Relaxed structures from a DFT study of an In vacancy near the interface of pseudomorphic In0.5Ga0.5As on InP(001)

They can include metastable forms and reference structures, such as a clean host or a free molecule. Learned potentials proposed many of the starting structures, and made any amorphous part.

A periodic cell (As112Ga48In143P80, charge +1), relaxed in HSE06:
383
Lattice="11.8138 11.8138 0 -11.8138 11.8138 0 0 0 35.5036" pbc="T T T"
As -1.541 1.564 0.748
As 1.527 4.332 0.743
As -7.445 7.468 0.742
As -1.542 7.468 0.738
As 4.364 7.468 0.743
As -4.377 10.236 0.735
As 1.528 10.239 0.739
As 7.436 10.241 0.748
As -7.448 13.374 0.741
As -1.54 13.374 0.737
As 4.367 13.377 0.744
As -4.378 16.145 0.742
As 1.532 16.146 0.742
As 7.437 16.148 0.745
As -1.539 19.283 0.746
As 1.531 22.054 0.747
In 0.001 0.001 2.182
Ga -2.955 2.956 2.234
Ga 2.952 2.952 2.228
In -5.906 5.908 2.182
In -0.003 5.908 2.179
In 5.906 5.906 2.178
Ga -8.858 8.859 2.231
Ga -2.955 8.859 2.226
Ga 2.95 8.86 2.228
Ga 8.86 8.86 2.231
In -5.906 11.81 2.175
In 0 11.813 2.177
In 5.906 11.816 2.183
Ga -2.953 14.764 2.226
Ga 2.954 14.767 2.23
In 0.003 17.72 2.18
As -1.599 4.46 3.68
As 4.308 4.456 3.673
As -4.31 7.365 3.677
As 1.593 7.364 3.675
As -7.501 10.362 3.677
As -1.598 10.362 3.672
As 4.306 10.364 3.674
As 10.216 10.364 3.676
As -10.216 13.271 3.678
As -4.309 13.266 3.672
As 1.596 13.269 3.674
As 7.502 13.273 3.68
As -1.597 16.267 3.672
As 4.31 16.27 3.677
As -4.311 19.176 3.674
As 1.599 19.176 3.677
In 0.005 2.964 5.125
In -5.899 8.869 5.129
In 0.001 8.87 5.124
In 5.91 8.869 5.12
In -5.902 14.774 5.118
In 0.004 14.774 5.122
In 5.91 14.779 5.13
In 0.006 20.683 5.123
Ga -2.951 5.919 5.172
Ga 2.956 5.915 5.163
Ga -8.853 11.821 5.166
Ga -2.948 11.82 5.165
Ga 2.955 11.822 5.166
Ga 8.864 11.823 5.166
Ga -2.949 17.726 5.161
Ga 2.959 17.727 5.169
As -4.322 4.438 6.626
As 1.588 4.436 6.619
As -1.582 7.409 6.625
As 4.325 7.404 6.613
As -10.224 10.34 6.618
As -4.313 10.34 6.623
As 1.585 10.342 6.619
As 7.493 10.339 6.615
As -7.484 13.31 6.617
As -1.579 13.308 6.616
As 4.322 13.31 6.62
As 10.233 13.311 6.618
As -4.318 16.245 6.612
As 1.588 16.244 6.619
As -1.58 19.214 6.612
As 4.329 19.214 6.621
In 0.012 0.019 8.085
Ga -2.946 2.971 8.089
Ga 2.965 2.972 8.086
In -5.9 5.927 8.103
In 0.009 5.928 8.088
In 5.915 5.923 8.078
Ga -8.85 8.875 8.088
Ga -2.942 8.883 8.105
Ga 2.96 8.877 8.085
Ga 8.868 8.874 8.08
In -5.892 11.833 8.088
In 0.007 11.832 8.092
In 5.912 11.829 8.083
Ga -2.945 14.783 8.083
Ga 2.957 14.781 8.095
In 0.007 17.735 8.083
As -1.583 4.454 9.56
As 4.328 4.454 9.558
As -4.308 7.408 9.579
As 1.601 7.407 9.562
As -7.484 10.356 9.557
As -1.579 10.368 9.581
As 4.32 10.357 9.558
As 10.231 10.354 9.552
As -10.209 13.312 9.559
As -4.303 13.314 9.562
As 1.594 13.308 9.572
As 7.503 13.308 9.557
As -1.584 16.262 9.557
As 4.317 16.26 9.57
As -4.308 19.215 9.552
As 1.599 19.212 9.557
In 0.021 2.988 11.023
Ga -2.939 5.928 11.039
Ga 2.971 5.936 11.026
In -5.896 8.897 11.045
In 0.024 8.89 11.041
In 5.918 8.882 11.019
Ga -8.836 11.841 11.022
Ga 2.963 11.831 11.036
Ga 8.873 11.835 11.017
Ga -2.94 11.857 11.048
In -5.886 14.801 11.027
In 0.001 14.791 11.038
In 5.915 14.782 11.032
Ga -2.944 17.744 11.021
Ga 2.954 17.741 11.037
In 0.013 20.697 11.019
As -4.314 4.45 12.506
As 1.607 4.47 12.501
As -1.566 7.406 12.505
As 4.339 7.408 12.504
As -10.206 10.367 12.484
As -4.315 10.395 12.518
As 1.611 10.367 12.529
As 7.502 10.369 12.491
As -7.469 13.318 12.498
As -1.586 13.34 12.54
As 4.332 13.3 12.511
As 10.244 13.312 12.483
As -4.308 16.289 12.508
As 1.578 16.278 12.518
As -1.572 19.213 12.493
As 4.331 19.21 12.505
Ga -2.934 2.968 13.947
Ga 2.989 2.996 13.946
Ga -8.844 8.893 13.945
Ga -2.946 8.891 13.944
Ga 8.878 8.89 13.93
In 0.042 0.05 13.951
In -5.901 5.921 13.991
In 0.032 5.947 13.992
In 5.924 5.946 13.992
Ga 2.992 8.883 13.982
In 0.007 11.843 13.994
In 5.922 11.827 13.993
In -5.876 11.891 14.016
Ga -2.952 14.841 14.004
Ga 2.954 14.787 13.95
In -0.011 17.751 14.009
As -1.58 4.44 15.419
As -4.298 7.425 15.425
As -7.471 10.349 15.421
As -1.602 10.35 15.436
As 10.261 10.352 15.388
As 7.526 13.312 15.447
As -10.184 13.354 15.421
As 4.313 16.231 15.443
As 1.607 19.244 15.441
As -4.295 19.272 15.443
As 4.339 4.454 15.455
As 1.632 7.434 15.466
As 4.367 10.33 15.494
As 1.602 13.341 15.45
As -4.316 13.416 15.509
As -1.622 16.327 15.533
Ga -8.792 11.88 16.848
In 0.044 3.016 16.897
Ga -2.943 5.926 16.866
Ga 3.007 5.946 16.919
In -5.89 8.881 16.912
In -0.009 8.882 16.916
Ga 2.96 11.829 16.884
Ga 8.955 11.843 16.855
Ga -2.958 11.852 16.88
In -0.011 14.796 16.929
In 5.919 14.772 16.922
Ga 2.957 17.738 16.88
In 0.063 20.779 16.897
In 5.957 8.853 17.009
In -5.869 14.929 17.041
Ga -3.009 17.842 16.999
As -4.364 4.533 18.344
As -10.19 10.48 18.33
As 1.511 10.459 18.348
As 10.318 13.264 18.325
As 4.394 19.115 18.344
As 1.558 4.559 18.367
As -1.53 7.303 18.354
As -4.366 10.446 18.355
As 7.664 10.373 18.447
As -1.554 13.241 18.37
As 4.415 13.173 18.366
As -7.402 13.257 18.365
As 1.506 16.378 18.369
As 4.443 7.29 18.456
As -1.567 19.385 18.461
As -4.44 16.582 18.584
In -2.952 2.966 19.898
In 2.963 2.979 19.915
In -8.818 8.879 19.893
In -2.955 8.866 19.905
In 2.925 8.875 19.878
P 8.907 8.943 19.882
In -11.774 11.847 19.866
In -3.014 14.805 19.889
In 2.958 14.768 19.901
In -5.896 5.912 19.951
In -0.002 5.92 19.964
In -5.9 11.827 19.955
In -0.026 11.828 19.958
In 5.941 11.75 19.979
In -0.02 17.811 19.968
In 5.97 6.264 20.41
P -1.545 22.046 21.129
P 1.462 1.49 21.393
P -1.476 4.406 21.4
P 4.427 4.431 21.426
P -4.432 7.405 21.403
P 1.476 7.399 21.411
P 4.471 10.233 21.391
P -7.365 10.325 21.409
P -1.475 10.315 21.409
P -4.436 13.32 21.414
P 1.497 13.284 21.395
P 7.382 13.302 21.381
P -1.449 16.212 21.372
P 4.446 16.216 21.392
P 1.517 19.225 21.392
In 5.93 8.452 22.584
In 8.79 11.689 22.771
In -8.885 11.795 22.849
In 2.986 11.754 22.843
In -0.054 20.641 22.777
In -0.047 2.905 22.883
In 2.893 5.843 22.896
In -2.96 5.898 22.86
In -0.007 8.842 22.892
In -5.902 8.856 22.896
In -2.96 11.806 22.86
In -5.97 14.729 22.878
In 0.038 14.73 22.895
In 5.907 14.748 22.884
In 2.975 17.704 22.861
In -2.784 17.442 23.098
P 7.313 10.114 24.142
P 4.394 7.325 24.329
P -1.492 7.365 24.349
P 1.481 10.325 24.337
P 4.435 13.244 24.323
P 10.275 13.174 24.27
P -1.479 13.276 24.343
P 1.496 16.233 24.341
P 7.383 16.229 24.336
P -1.491 19.195 24.328
P 4.428 19.183 24.344
P 1.405 22.123 24.279
P 1.414 4.378 24.363
P -4.428 10.338 24.353
P -7.423 13.251 24.358
P -4.499 16.184 24.397
In 5.912 11.676 25.702
In 2.916 2.921 25.826
In -0.037 5.876 25.83
In 5.847 5.903 25.848
In -2.96 8.847 25.823
In 2.945 8.826 25.802
In 8.793 8.842 25.79
In -5.928 11.788 25.822
In 0.004 11.793 25.816
In 11.773 11.777 25.796
In 2.967 14.727 25.813
In 8.836 14.694 25.776
In 0.014 17.692 25.823
In 5.906 17.701 25.817
In 2.911 20.659 25.777
In -2.955 14.712 25.855
P 7.353 13.193 27.216
P -1.514 4.371 27.267
P -4.44 7.366 27.288
P 1.46 7.352 27.28
P -7.421 10.309 27.27
P -1.477 10.323 27.288
P 4.432 10.297 27.265
P -10.378 13.246 27.278
P -4.455 13.257 27.306
P 1.476 13.271 27.285
P -7.414 16.206 27.3
P -1.484 16.23 27.285
P 4.431 16.217 27.279
P -4.449 19.168 27.292
P 1.464 19.184 27.282
P -1.515 22.108 27.26
In -5.93 8.84 28.75
In 2.96 11.784 28.749
In 8.838 11.781 28.749
In 5.907 14.703 28.72
In -0.027 2.922 28.758
In -2.97 5.868 28.753
In 2.929 5.883 28.771
In -0.005 8.835 28.759
In 5.892 8.836 28.769
In -8.887 11.786 28.759
In -2.958 11.787 28.773
In -5.926 14.746 28.777
In 0 14.747 28.763
In -2.966 17.7 28.772
In 2.95 17.695 28.756
In -0.03 20.651 28.755
P 1.457 4.393 30.232
P -1.496 7.361 30.221
P 4.409 7.366 30.237
P -4.445 10.307 30.228
P 1.48 10.309 30.225
P 7.376 10.306 30.236
P -7.412 13.27 30.234
P -1.488 13.283 30.233
P 4.422 13.271 30.225
P 10.307 13.265 30.227
P -4.438 16.217 30.239
P 1.476 16.222 30.233
P 7.37 16.19 30.211
P -1.495 19.184 30.239
P 4.412 19.184 30.229
P 1.457 22.117 30.229
In -0.014 5.888 31.691
In -2.964 8.836 31.718
In 2.945 8.844 31.731
In -5.919 11.795 31.691
In 0 11.797 31.686
In 5.9 11.795 31.695
In -8.877 14.748 31.73
In 2.954 14.748 31.721
In 8.847 14.744 31.724
In -2.959 14.751 31.733
In -5.917 17.705 31.698
In -0.005 17.705 31.696
In 5.9 17.69 31.675
In -2.964 20.658 31.736
In 2.94 20.655 31.725
In -0.017 23.608 31.692
P -1.485 4.433 33.182
P 4.423 4.434 33.185
P -4.448 7.339 33.174
P 1.459 7.346 33.183
P -7.391 10.341 33.182
P -1.48 10.341 33.173
P 4.428 10.343 33.188
P 10.332 10.343 33.192
P -10.358 13.251 33.186
P -4.446 13.254 33.183
P 1.468 13.256 33.181
P 7.368 13.254 33.189
P 4.43 16.249 33.182
P -1.477 16.252 33.187
P -4.446 19.161 33.191
P 1.463 19.163 33.189
In -0.009 2.944 34.641
In -5.912 8.845 34.633
In -0.007 8.851 34.636
In 5.902 8.852 34.646
In -5.913 14.757 34.64
In 0 14.757 34.64
In 5.903 14.758 34.643
In -0.004 20.665 34.646
In -2.961 5.896 34.684
In 2.946 5.897 34.687
In -8.867 11.803 34.687
In -2.956 11.801 34.68
In 2.95 11.806 34.688
In 8.855 11.806 34.693
In -2.956 17.711 34.691
In 2.953 17.71 34.687

A periodic cell (As112Ga48In143P80, net moment 1 μB), relaxed in HSE06:
383
Lattice="11.8138 11.8138 0 -11.8138 11.8138 0 0 0 35.5036" pbc="T T T"
As -1.536 1.57 0.748
As 1.533 4.339 0.747
As -7.44 7.476 0.745
As -1.537 7.476 0.748
As 4.368 7.474 0.744
As -4.372 10.245 0.744
As 1.531 10.245 0.744
As 7.44 10.246 0.746
As -7.443 13.382 0.743
As -1.538 13.379 0.74
As 4.37 13.382 0.747
As -4.375 16.15 0.739
As 1.534 16.152 0.744
As 7.442 16.156 0.75
As -1.536 19.288 0.743
As 1.536 22.061 0.745
In 0.002 0.004 2.184
Ga -2.953 2.96 2.236
Ga 2.954 2.957 2.231
In -5.905 5.914 2.189
In 0 5.91 2.185
In 5.907 5.908 2.179
Ga -8.858 8.865 2.232
Ga -2.954 8.865 2.235
Ga 2.951 8.864 2.232
Ga 8.86 8.863 2.23
In -5.906 11.817 2.181
In -0.002 11.817 2.182
In 5.907 11.818 2.184
Ga -2.955 14.77 2.226
Ga 2.952 14.771 2.233
In 0.001 17.723 2.181
As -1.599 4.464 3.683
As 4.307 4.461 3.675
As -4.313 7.373 3.686
As 1.593 7.369 3.679
As -7.505 10.369 3.679
As -1.601 10.369 3.68
As 4.305 10.368 3.677
As 10.214 10.368 3.676
As -10.218 13.276 3.679
As -4.313 13.276 3.674
As 1.591 13.275 3.678
As 7.5 13.276 3.679
As -1.602 16.273 3.673
As 4.306 16.276 3.679
As -4.314 19.181 3.674
As 1.594 19.182 3.675
In 0.002 2.966 5.131
In -5.907 8.879 5.137
In -0.003 8.871 5.13
In 5.905 8.87 5.124
In -5.908 14.779 5.125
In -0.006 14.778 5.128
In 5.904 14.779 5.13
In -0.002 20.684 5.125
Ga -2.953 5.922 5.177
Ga 2.953 5.918 5.168
Ga -8.86 11.826 5.17
Ga -2.957 11.829 5.169
Ga 2.949 11.825 5.17
Ga 8.859 11.824 5.168
Ga -2.957 17.73 5.164
Ga 2.948 17.733 5.17
As -4.328 4.438 6.622
As 1.584 4.439 6.624
As -1.587 7.412 6.63
As 4.318 7.407 6.618
As -10.235 10.345 6.617
As 1.578 10.345 6.622
As 7.485 10.344 6.617
As -4.327 10.358 6.63
As -7.493 13.316 6.621
As -1.595 13.317 6.622
As 4.314 13.314 6.62
As 10.226 13.312 6.619
As -4.329 16.253 6.617
As 1.572 16.254 6.62
As -1.592 19.219 6.615
As 4.314 19.222 6.62
In -0.003 0.017 8.091
Ga -2.956 2.97 8.092
Ga 2.957 2.974 8.097
In -5.913 5.927 8.091
In 0.005 5.929 8.098
In 5.904 5.928 8.091
Ga -8.87 8.879 8.092
Ga -2.956 8.891 8.101
Ga 2.952 8.879 8.093
Ga 8.854 8.877 8.088
In -5.907 11.848 8.106
In -0.009 11.832 8.09
In 5.902 11.831 8.089
Ga -2.963 14.791 8.096
Ga 2.943 14.787 8.091
In -0.013 17.739 8.094
As -1.592 4.45 9.559
As 4.317 4.457 9.57
As -4.326 7.413 9.559
As 1.596 7.407 9.573
As -7.503 10.358 9.558
As -1.593 10.367 9.579
As 4.308 10.36 9.562
As 10.213 10.357 9.558
As -10.223 13.31 9.559
As -4.33 13.339 9.586
As 1.574 13.315 9.559
As 7.493 13.309 9.559
As -1.612 16.272 9.569
As 4.301 16.271 9.558
As -4.325 19.223 9.562
As 1.572 19.224 9.563
In 0.003 2.975 11.03
Ga -2.955 5.939 11.018
Ga 2.965 5.936 11.047
In -5.922 8.882 11.039
In 0.011 8.891 11.047
In 5.908 8.894 11.037
Ga -8.859 11.836 11.029
Ga 2.939 11.839 11.027
Ga 8.851 11.83 11.033
Ga -2.964 11.854 11.043
In -0.018 14.793 11.031
In 5.898 14.794 11.02
Ga 2.935 17.748 11.029
Ga -2.971 17.753 11.045
In -0.021 20.699 11.043
In -5.902 14.834 11.078
As -4.331 4.476 12.475
As 1.588 4.46 12.502
As -1.578 7.392 12.499
As 4.333 7.415 12.522
As -10.235 10.369 12.498
As -4.326 10.364 12.501
As 1.595 10.375 12.524
As 7.484 10.375 12.513
As -7.489 13.308 12.503
As -1.612 13.339 12.522
As 4.3 13.32 12.482
As 10.228 13.304 12.493
As 1.557 16.288 12.498
As -1.617 19.224 12.518
As 4.296 19.215 12.509
As -4.351 16.355 12.575
Ga -2.958 2.992 13.917
Ga -2.955 8.872 13.943
Ga 2.927 14.797 13.934
In 0.003 0.032 13.99
Ga 2.966 2.987 13.952
In -5.921 5.924 13.979
In 0.01 5.929 14
Ga 2.984 8.896 13.988
Ga 8.839 8.889 13.99
In -5.908 11.835 13.99
In -0.023 11.843 13.98
In 5.875 11.855 13.977
Ga -2.975 14.842 13.985
In -0.026 17.754 13.995
Ga 2.923 20.697 13.966
In 5.921 6.06 14.12
As -1.59 4.412 15.428
As 4.321 4.447 15.446
As -4.311 7.41 15.425
As 1.61 7.429 15.445
As -7.504 10.326 15.435
As -1.6 10.324 15.43
As 10.207 10.348 15.432
As -10.205 13.336 15.435
As -4.313 13.338 15.443
As 1.552 13.362 15.419
As 7.49 13.361 15.382
As 4.286 16.246 15.422
As 4.344 10.354 15.481
As -1.642 16.328 15.498
As 1.548 19.247 15.473
As 7.432 7.657 15.641
Ga 2.933 11.863 16.831
In -0.008 2.946 16.932
Ga -2.956 5.903 16.866
Ga 2.989 5.953 16.897
In -5.905 8.862 16.916
In 0.004 8.878 16.929
Ga -8.852 11.831 16.871
Ga -2.956 11.822 16.869
Ga 8.711 11.758 16.854
In -5.91 14.791 16.931
In -0.039 14.808 16.923
In 5.887 14.775 16.891
Ga 2.935 17.736 16.872
Ga -3.027 17.85 16.943
In -0.052 20.726 16.965
In 6.045 9.372 17.32
As -4.365 4.496 18.337
As 1.545 4.533 18.35
As -1.535 7.289 18.343
As 4.447 7.395 18.31
As 1.558 10.432 18.347
As 10.232 13.139 18.303
As 4.392 13.171 18.323
As 4.383 19.096 18.348
As -10.254 10.424 18.361
As -4.368 10.427 18.35
As -7.435 13.207 18.361
As -1.533 13.198 18.353
As -4.367 16.349 18.377
As 1.528 16.341 18.359
As -1.592 19.204 18.55
In 5.959 11.411 19.554
In 2.943 2.954 19.907
In -0.03 5.872 19.946
In 5.913 5.97 19.92
In -8.834 8.848 19.907
In -2.952 8.848 19.902
In 2.937 8.804 19.91
As 8.774 8.916 19.928
In 0.009 11.794 19.94
In 11.76 11.765 19.907
In 2.973 14.732 19.89
In 8.838 14.688 19.88
In -2.95 14.756 19.909
In 5.923 17.696 19.936
In -5.899 11.809 19.951
In 0.027 17.706 20.014
P 7.32 13.068 21.174
P 4.458 10.273 21.346
P -1.522 21.93 21.339
P 1.437 1.45 21.378
P -1.503 4.353 21.378
P -4.432 7.384 21.395
P 1.439 7.367 21.401
P -7.363 10.306 21.405
P -1.469 10.305 21.397
P -4.43 13.303 21.407
P 1.493 13.279 21.392
P -7.352 16.245 21.387
P -1.439 16.175 21.416
P 4.468 16.172 21.38
P 1.536 19.18 21.422
P -4.262 19.254 21.361
In -2.963 5.862 22.841
In 2.946 5.889 22.846
In 5.939 8.86 22.844
In 8.813 11.735 22.766
In -8.865 11.798 22.841
In 2.987 11.764 22.82
In 5.938 14.602 22.759
In -0.015 2.92 22.872
In -5.894 8.839 22.89
In -0.011 8.836 22.89
In -2.946 11.798 22.856
In 0.036 14.718 22.903
In -5.906 14.765 22.883
In -2.88 17.681 22.877
In 3.008 17.66 22.867
In 0.03 20.583 22.904
P 1.474 4.405 24.327
P -1.494 7.34 24.334
P 4.463 7.354 24.303
P -4.418 10.327 24.345
P 1.496 10.314 24.326
P 7.401 10.306 24.344
P 4.447 13.233 24.319
P 10.308 13.203 24.273
P -7.391 13.272 24.331
P 7.373 16.144 24.264
P -4.412 16.243 24.335
P 4.45 19.159 24.346
P 1.478 22.129 24.325
P -1.468 13.257 24.351
P 1.508 16.216 24.352
P -1.453 19.151 24.386
In -0.002 5.879 25.805
In -2.952 8.83 25.812
In 2.977 8.833 25.788
In -5.906 11.8 25.806
In 0.019 11.779 25.813
In 5.916 11.779 25.814
In -8.865 14.748 25.808
In -2.941 14.749 25.813
In 2.985 14.723 25.805
In 8.859 14.709 25.769
In 5.93 17.645 25.777
In -5.898 17.704 25.813
In 0.035 17.677 25.844
In -2.945 20.648 25.83
In 2.961 20.644 25.805
In -0.013 23.596 25.794
P -1.483 4.384 27.256
P -4.431 7.334 27.263
P 1.488 7.359 27.266
P -7.381 10.317 27.276
P -1.469 10.309 27.282
P 4.438 10.307 27.285
P -10.348 13.263 27.27
P -4.428 13.275 27.281
P 1.492 13.262 27.284
P 7.391 13.26 27.282
P -7.38 16.226 27.279
P -1.466 16.216 27.3
P 4.447 16.209 27.283
P -4.426 19.173 27.296
P 1.494 19.177 27.299
P -1.468 22.128 27.294
In -0.003 2.93 28.749
In -2.946 5.872 28.745
In -5.901 8.826 28.739
In 2.956 5.889 28.756
In 0.013 8.835 28.75
In 5.912 8.84 28.768
In -8.862 11.794 28.751
In -2.947 11.793 28.753
In 2.964 11.787 28.763
In 8.866 11.793 28.767
In 0.016 14.737 28.764
In 5.921 14.739 28.762
In -5.904 14.752 28.757
In -2.944 17.7 28.77
In 2.975 17.693 28.762
In 0.011 20.653 28.767
P 1.479 4.404 30.224
P -1.477 7.365 30.219
P 4.425 7.372 30.237
P -4.425 10.306 30.218
P 1.485 10.308 30.234
P 7.392 10.313 30.241
P -7.39 13.281 30.226
P -1.478 13.276 30.233
P 4.432 13.277 30.236
P 10.335 13.282 30.238
P -4.424 16.22 30.237
P 1.492 16.218 30.235
P 7.396 16.217 30.235
P -1.476 19.189 30.241
P 4.435 19.187 30.235
P 1.487 22.13 30.238
In 0.003 5.891 31.687
In -2.948 8.842 31.715
In 2.957 8.846 31.732
In -5.904 11.796 31.679
In 0.005 11.796 31.692
In 5.913 11.8 31.699
In -8.86 14.754 31.722
In -2.948 14.751 31.727
In 2.963 14.751 31.731
In 8.866 14.754 31.733
In -5.904 17.707 31.694
In 0.01 17.705 31.693
In 5.917 17.706 31.692
In -2.947 20.661 31.735
In 2.962 20.66 31.728
In 0.005 23.615 31.695
P -1.469 4.443 33.189
P 4.434 4.44 33.185
P -4.43 7.354 33.185
P 1.469 7.351 33.186
P -7.374 10.35 33.185
P -1.472 10.343 33.181
P 4.436 10.348 33.19
P 10.346 10.351 33.191
P -10.341 13.262 33.188
P -4.437 13.255 33.18
P 1.473 13.258 33.186
P 7.38 13.262 33.193
P -1.468 16.254 33.185
P 4.441 16.256 33.188
P -4.436 19.167 33.189
P 1.476 19.167 33.188
In 0.003 2.948 34.645
In -5.901 8.854 34.64
In 0 8.853 34.642
In 5.909 8.854 34.645
In -5.905 14.758 34.637
In 0.004 14.76 34.642
In 5.911 14.763 34.648
In 0.006 20.668 34.644
In -2.95 5.903 34.691
In 2.954 5.9 34.688
In -8.856 11.809 34.687
In -2.952 11.805 34.683
In 2.956 11.808 34.691
In 8.865 11.809 34.694
In -2.949 17.714 34.687
In 2.96 17.715 34.69
